DFT results

Within PBEsol at r²SCAN's lattice, a defect pair of an O vacancy and a Si-on-La substitution in hexagonal La2O3 in P-3m1, No. 164 (charge +1, at a 4-fold site of O, C1 but nearly Cs symmetry) is found to have an average Si–O bond length over 3 bonds to the defect Si of 1.736 Å.